Computed values

Within rev-vdW-DF2, the reaction CCHC* → CHC* + C* on Ru(0001) precovered with 3.9 CO per nm² (1.02 nm² cell) (remark: this method missed its lab check on clean surfaces' barriers) is found to have an activation energy (Ea) relative to the adsorbed reactant state of 1.04 eV, a reverse activation barrier from the separately adsorbed products of 1.20 eV and a transition-state destabilization relative to the clean surface, both energies referenced to the gas (positive = less stable) of 0.16 eV.

Within r²SCAN+rVV10//rev-vdW-DF2, the elementary step MoO2Br2* → MoOBr2* + O* on NH-covered Mo(110) with 7.1 preadsorbed NH per nm² (1.12 nm² cell) (remark: the same calculation in rev-vdW-DF2 missed its lab check on clean surfaces' barriers; the layer rearranges into a higher form than its reference, and a lower one may exist; the layer has a lower arrangement that the search missed; the search may have missed a lower arrangement of the layer) is found to have an activation energy (Ea) relative to the adsorbed reactant state of 0.48 eV.